{"compound": "cubic gallium(III) arsenide", "system": "silicon incorporated on the arsenic sublattice neighboring a gallium antisite on the arsenic site (Si_{As}–Ga_{As}), charge +1, spin 1, about Cs symmetry, nucleus: As with 4 Ga at 2.43 to 2.47 Å, 4.03 Å from the atom with the most spin, mean of 2 alike", "method": "DD-PBE0 on HSE06 geometries", "remark": "the ground state is unsure; the isotropic part lacks core polarization", "isotropic part of the ⁷⁵As hyperfine interaction [MHz]": 11.6, "⁷⁵As dipolar hyperfine coupling A_dip (A∥ = A_iso + 2A_dip) [MHz]": 8.57}